Compound, Symmetry, System, Functional, Result, experiment
ZnTe(1 1 0), "F-43m, no. 216", 4.4 Å film, GGA-PBEsol, calculated minimum direct band gap 2.336 eV, "bulk ZnTe (zincblende, F-43m): band gap = 2.3 eV"
Ba₃SrAl₂Nb₂O₁₂, "I4mm, no. 107", -, HSE06@PBE, calculated band-gap energy 2.4 eV, -